Computed values

a-SiO2 with an OH site density of 4.1 sites/nm², reaction O-[C3H9Si]* + Hf(NO3)4 → O-Hf(NO3)3* + [C3H9Si]NO3 at a full inhibitor layer of (dimethylamino)trimethylsilane (bound by SiMe3(NMe2) + H* → SiC3H9* + C2H7N; 2.8 per nm²), less one molecule per cell,, supercell area of 1.45 nm²
functional: HSE06-D3(BJ)//r2SCAN+rVV10
remark: not checked against measurements; one patch of a glass that a learned potential made; the slab has a lower form
saddle-point energy relative to the isolated reactants: 1.26 eV
surface reaction barrier starting from the adsorbed state: 2.09 eV
energy of the adsorbed products relative to the separated reactants: -0.18 eV
ΔEr for non-interacting reactants going to non-interacting products: -0.04 eV

bare Ru(0001), reaction Ta(NMe2)5 → Ta(NMe2)4* + NMe2* (Ta(NMe2)5 = pentakis(dimethylamido)tantalum) at a full inhibitor layer of butanethiol (bound by BuSH → C4H9S* + ½ H2; 5.7 per nm²), less one molecule per cell,, 1.57 nm² cell
functional: r2SCAN+rVV10
remark: not checked against measurements; from a constrained structure, not a true saddle
saddle-point energy relative to the isolated reactants: 5.79 eV
surface reaction barrier starting from the adsorbed state: 6.48 eV
change in transition-state energy on inhibition, inhibited minus uninhibited, most favourable site on each surface: 8.11 eV

NH2/NH-terminated amorphous Si3N4 (4.3 NH2/nm², 4.3 NH/nm²), reaction N-H* + Ru(dmpd)2 → N-Ru(dmpd)* + Hdmpd (Ru(dmpd)2 = bis(2,4-dimethylpentadienyl)ruthenium) at a full inhibitor layer of acetic acid (bound by AcOH + NH2* → C2H3O2* + NH3; 4.3 per nm²), less one molecule per cell,, supercell area of 1.16 nm²
functional: ωB97M-V//r2SCAN+rVV10
remark: not checked against measurements; a spectator ligand has slipped on or left its metal; its edge-sharing tetrahedra may be unusually reactive; one patch of a glass that a learned potential made; the slab has a lower form
saddle-point energy relative to the isolated reactants: 2.30 eV
surface reaction barrier starting from the adsorbed state: 3.37 eV
change in transition-state energy on inhibition, inhibited minus uninhibited, most favourable site on each surface: 1.73 eV
energy of the adsorbed products relative to the separated reactants: 1.18 eV

clean W(110) surface, reaction [C4H3N]H* + HfCl4 → [C4H3N]HfCl3* + HCl at a full inhibitor layer of pyrrole (bound by pyrrole → C4H4N* + ½ H2; 4.7 per nm²), supercell area of 1.48 nm²
functional: rev-vdW-DF2//r2SCAN+rVV10
remark: not checked against measurements
saddle-point energy relative to the isolated reactants: 0.66 eV
surface reaction barrier starting from the adsorbed state: 1.22 eV
ΔEr for non-interacting reactants going to non-interacting products: 0.71 eV